Simulation summary

Formula & System & Functional & Remark & Result \\
\hline
H-H bond scission in adsorbed H$_2$ to give 2 H* on Ir(111) precovered by 7.8 F nm⁻² & 1.03 nm² surface supercell & optB88-vdW//rev-vdW-DF2 & the same calculation in rev-vdW-DF2 missed its lab check on clean surfaces' barriers; an adsorbed state may be short-lived & activation barrier from the adsorbed reactant 0.08 eV \\
the reaction CH2CC* → CH2C* + C* on Ru(0001) & - & RPBE//rev-vdW-DF2 & - & activation barrier from the adsorbed reactant 1.03 eV \\
CH$_3$F(a) → CH$_3$(a) + F(a) on the Al-terminated (110) face of Al$_3$Ti & - & rev-vdW-DF2 & this method missed its lab check & activation barrier from the adsorbed reactant 0.54 eV; energy of the transition state relative to the gas-phase reactant 0.30 eV \\
the reaction SiH2I* → SiHI* + H* on Mo(110) & - & r2SCAN+rVV10//rev-vdW-DF2 & the same calculation in rev-vdW-DF2 missed its lab check & activation barrier from the adsorbed reactant 0.11 eV \\
CH$_3$C(CH)(CH$_3$)N* dissociation to CH$_3$C(CH)CH$_3$* + N* over the hexagonal MoSi$_2$(10$\bar{1}$1) surface with Si termination & - & r2SCAN+rVV10//rev-vdW-DF2 & the same calculation in rev-vdW-DF2 missed its lab check & activation barrier from the adsorbed reactant 1.02 eV \\
*N$_2$O → *NO + *N over Co(0001) & - & r2SCAN+rVV10//rev-vdW-DF2 & the same calculation in rev-vdW-DF2 missed its lab check & activation barrier from the adsorbed reactant 0.68 eV; energy of the transition state relative to the gas-phase reactant -0.25 eV \\
dissociation of adsorbed AlCl2F into adsorbed AlCl2 and F on the Al/Ir-terminated IrAl(110) surface & - & rev-vdW-DF2 & this method missed its lab check; the saddle is mainly another motion than the bond's breaking & activation barrier from the adsorbed reactant 1.14 eV; energy of the transition state relative to the gas-phase reactant -1.07 eV \\
decomposition of adsorbed W(C$_2$H$_5$)F$_3$ to adsorbed WF$_3$ and adsorbed C$_2$H$_5$ on the W(110) surface & - & r2SCAN+rVV10//rev-vdW-DF2 & the same calculation in rev-vdW-DF2 missed its lab check & activation barrier from the adsorbed reactant 0.59 eV \\
Mo(NH$_3$)F* → Mo(NH$_3$)* + F* on the Mo/N-terminated β-Mo$_2$N(001) surface & - & RPBE//rev-vdW-DF2 & - & activation barrier from the adsorbed reactant 0.52 eV \\
reaction Ir(acac)2* → Ir(CH3C(O)CHC(CH2)O)(acac)* + H* on Si-terminated IrSi(011) (axes b < a < c) & acac: acetylacetonate & rev-vdW-DF2 & this method missed its lab check & activation barrier from the adsorbed reactant 0.54 eV \\
Ta(NH$_3$)Cl$_5$*-to-Ta(HCl)(NH$_2$)Cl$_4$* step on an ε-TaN(10$\bar{1}$1) slab terminated by N atoms & - & RPBE//rev-vdW-DF2 & only an estimate, as no saddle converged; the top lies below the separated reactants or products & activation barrier from the adsorbed reactant 2.03 eV \\
bond-breaking step that turns adsorbed Ti(NH$_2$)F into adsorbed Ti(NH$_2$) plus fluorine adatom on N/Ti-terminated TiN(100) & - & r2SCAN+rVV10//rev-vdW-DF2 & the same calculation in rev-vdW-DF2 missed its lab check & activation barrier from the adsorbed reactant 2.05 eV \\
Ni(111)-mediated dissociation Si(CH$_3$)(OC(CH$_3$)(CHC(CH$_3$)(O)))_ad → SiOC(CH$_3$)(CHC(CH$_3$)(O))_ad + CH$_3$_ad & - & optB88-vdW//rev-vdW-DF2 & the same calculation in rev-vdW-DF2 missed its lab check & activation barrier from the adsorbed reactant 1.43 eV \\
*BCl$_2$ → *BCl + *Cl over Cu(111) & - & r2SCAN+rVV10//rev-vdW-DF2 & the same calculation in rev-vdW-DF2 missed its lab check & activation barrier from the adsorbed reactant 0.15 eV \\
elementary step W(OH)F$_4$* + * → WOF$_4$* + H* on tetragonal WSi$_2$(112) with Si termination & - & optB88-vdW//rev-vdW-DF2 & the same calculation in rev-vdW-DF2 missed its lab check & activation barrier from the adsorbed reactant 1.43 eV \\
the reaction C2H5* → C2H4* + H* on Si-terminated NbSi2(10-12) & - & rev-vdW-DF2 & this method missed its lab check; the barrier may be too low, as DFT didn't follow the whole path & activation barrier from the adsorbed reactant 1.44 eV \\